Q: What does ωB97M-V//ωB97X-D3(BJ) give for MoO2(NH2)Br + NH3 → MoO2(NH2)2 + HBr (gas-phase protonolysis) (remark: this method missed its lab check on transition metals' reaction enthalpies)?
A: The 298 K reaction enthalpy is 61.9 kJ mol⁻¹, the reaction free energy ΔG at 100 °C and 1 bar is 63.9 kJ mol⁻¹, the reaction free energy ΔG at 200 °C and 1 bar is 64.1 kJ mol⁻¹, the reaction free energy ΔG at 300 °C and 1 bar is 64.0 kJ mol⁻¹ and the reaction free energy ΔG at 400 °C and 1 bar is 63.7 kJ mol⁻¹.

Q: What does ωB97M-V//ωB97X-D3(BJ) give for the gas-phase ligand exchange InF3 + GeH4 → InHF2 + GeH3F (remark: not checked against measurements)?
A: The 298 K reaction enthalpy is -40.4 kJ mol⁻¹, the reaction free energy ΔG at 100 °C and 1 bar is -47.2 kJ mol⁻¹, the reaction free energy ΔG at 200 °C and 1 bar is -49.3 kJ mol⁻¹, the reaction free energy ΔG at 300 °C and 1 bar is -51.4 kJ mol⁻¹ and the reaction free energy ΔG at 400 °C and 1 bar is -53.7 kJ mol⁻¹.

Task: estimate the CCSD(T)//ωB97X-D3(BJ) result for SiH3N(CH3)2 + CH3CH2OH → SiH3OCH2CH3 + HN(CH3)2 (gas-phase protonolysis).
Answer: 298 K reaction enthalpy -42.2 kJ mol⁻¹

Q: What does ωB97M-V//ωB97X-D3(BJ) give for the gas-phase silylation NiCp(NO) + SiH4 → Ni(SiH3)(NO) + CpH (remark: not checked against measurements; spin-contaminated)?
A: The 298 K reaction enthalpy is 184.7 kJ mol⁻¹, the reaction free energy ΔG at 100 °C and 1 bar is 159.4 kJ mol⁻¹, the reaction free energy ΔG at 200 °C and 1 bar is 152.7 kJ mol⁻¹, the reaction free energy ΔG at 300 °C and 1 bar is 146.0 kJ mol⁻¹ and the reaction free energy ΔG at 400 °C and 1 bar is 139.3 kJ mol⁻¹.

Q: What does r2SCAN-D4//ωB97X-D3(BJ) give for the gas-phase oxidative addition Rh(EtCp) + CH3OH → RhH(CH3O)(EtCp) (remark: the same calculation in ωB97M-V missed its lab check on transition metals' reaction enthalpies)?
A: The 298 K reaction enthalpy is -169.7 kJ mol⁻¹.